Simulation summary

ZnS (zinc monosulfide) (P3m1) was studied in r2SCAN meta-GGA, where its lowest optical phonon at the zone centre (negative if imaginary) equals 33.86 cm⁻¹, its mean electronic relative permittivity equals 5.423, its long-wavelength refractive index (mean over directions) equals 2.329 and its birefringence (extraordinary less ordinary index) equals 0.007. Experimentally, ZnS (phase not stated) has an electronic permittivity of 5 and a refractive index of 2.356 (298 K). Experimentally, ZnS (wurtzite, P63mc) has a size of the birefringence of 0.004 (single crystal, at 1400 nm). Within PET-OMat-S (machine-learned potential), Ir₂NiSi₆ (iridium nickel silicide) (I4/mmm) is found to have a lowest optical phonon at the zone centre (negative if imaginary) of 91.06 cm⁻¹. Within DFT (PBEsol), Cs2O6IBr (Cm) (-2% biaxial strain in the (001) plane) is found to have a lowest optical phonon at the zone centre (negative if imaginary) of 52.70 cm⁻¹, a mean electronic relative permittivity of 3.440 and a long-wavelength refractive index (mean over directions) of 1.855. HgZnAl6 (P4/mmm) was studied in DFT (PBEsol), where its lowest optical phonon at the zone centre (negative if imaginary) equals 39.28 cm⁻¹. Within PET-MAD-S 1.6 (machine-learned potential), beta-trisilicon tetranitride (P6₃/m) (16 GPa) is found to have a lowest optical phonon at the zone centre (negative if imaginary) of 168.5 cm⁻¹. Cu2CdHfO4 (C2/m) was studied in MACE-MPA-0 (machine-learned potential), where its lowest optical phonon at the zone centre (negative if imaginary) equals 49.56 cm⁻¹. Y₂Sc₅GaN₈ (yttrium scandium gallium nitride) (P4/mmm) ((001) in-plane biaxial strain of +2%, no out-of-plane cell relaxation) was studied in DFT (PBEsol), where its lowest optical phonon at the zone centre (negative if imaginary) equals -173.4 cm⁻¹. Within MACE-MPA-0 (machine-learned potential), inverse perovskite La₃InN (-2% isotropic strain within the (001) plane) is found to have a lowest optical phonon at the zone centre (negative if imaginary) of 38.60 cm⁻¹.